Simulation summary

formula, symmetry, functional, compression modulus [GPa]
Cr5AlC4, #194, DFT-PBEsol, 188
Co5Rh6Al5, Pmma, DFT-PBEsol, 220
CoNi7, #187, DFT-r2SCAN, 219
Ba4TiIr2O12, #186, DFT-r2SCAN, 84